orthorhombic La3Si4 in Cmcm by r2SCAN → color coordinate L* 78, CIELAB a* 0.00, b* 1, CIELAB chroma 1
hexagonal Ti2Hf3As3 in P63/mcm by r2SCAN → color coordinate L* 77, CIELAB a* -5, b* 6, CIELAB chroma 8